Crystal  Symmetry  Functional  Electron band mass [m₀]
SnSiO<sub>4</sub>  C222<sub>1</sub>, orthorhombic  PBE+D3  0.55